First-principles data

Q: What does r2SCAN+U give for Li3NiCoO5 [P-1]?
A: The heat of formation is -1.63 eV atom⁻¹.

Q: What does r2SCAN+rVV10 give for RbBe2F5 [P31m]?
A: The crystal density is 3.18 g/cc, the ΔE vs. competing phases is 12 meV per atom and the cohesive energy per atom is 5.08 eV atom⁻¹.

Task: estimate the PBE result for Mg3CrS4 [Pm-3m].
Answer: volume 17.4 Å3/atom

Q: What does r2SCAN+rVV10 give for K2PtAs2 [Cmcm]?
A: The crystal density is 5.28 g/cc, the ΔE vs. competing phases is 182 meV per atom, the cohesive energy per atom is 3.24 eV atom⁻¹ and the N(E_F) is 0.69 per eV per atom.

Q: What does r2SCANh give for LiYSe2 [R-3m]?
A: The calculated smallest direct gap is 3.74 eV, the crystal density is 4.55 g/cc and the ΔE vs. competing phases is -49 meV per atom.

Q: What does PBE give for Sc2Ni3Sn2 [P-4m2]?
A: The volume is 17.2 Å3/atom.

Task: estimate the r2SCAN+rVV10 result for CrOsBr8 [C2].
Answer: crystal density 5.27 g/cc and cohesive energy per atom 2.93 eV atom⁻¹

Task: estimate the r2SCAN result for TmCuS2 [Pnma].
Answer: crystal density 6.16 g/cc and ΔE vs. competing phases -15 meV per atom